Calculated properties

CaBeO2 (I-42d)
functional: r2SCAN
density: 3.33 g/cm³
energy above competing phases: 186 meV/atom
cohesive energy: 5.80 eV/atom

LaCoSiH (P4/nmm)
functional: r2SCAN+rVV10
volume: 15.7 Å³ per atom

Ti2Ni2B3C2 (I4/mmm)
functional: PBE
net magnetic moment: 0.00 μB per atom

Cs2CaZnF6 (Fm-3m)
functional: HSE06, on the structure from r2SCAN, of the electrons alone, at long wavelengths
refractive index in HSE06: 1.533
birefringence in HSE06: 0.000

K2InSb2 (Cmcm)
functional: r2SCAN+rVV10
density: 3.85 g/cm³
energy above competing phases: 35 meV/atom
cohesive energy: 2.51 eV/atom

beta-P4S5
functional: r2SCAN
net magnetic moment: 0.00 μB per atom

Li2Zn2Ga3P5 (I-4m2)
functional: r2SCAN
electronic permittivity by r2SCAN: 9.57

LiTm2PS2 (R3m)
functional: r2SCAN
volume: 21.6 Å³ per atom

Mg2P (Fm-3m), wavelength: 532, thickness: 10
functional: PBEsol
contrast of the reflectance between polarisations at 532 nm: 0 points

PdAs3 (Im-3)
functional: r2SCAN+rVV10
net magnetic moment: 0.00 μB per atom

LiNiH2 (P4/mmm)
functional: PBEsol
ratio of the highest to the lowest resistivity by direction: 3.30
phonon-limited resistivity at 300 K along the best direction: 6.27 μΩ cm
resistivity at 300 K of a square wire 8 nm wide: 10.7 μΩ cm

KBa2Au3 (P-3m1), wavelength: 633, thickness: 10
functional: PBE, for the best-conducting or the mean polarisation
energy of the lowest plasmon for the best-conducting or the mean polarisation: 8.65 eV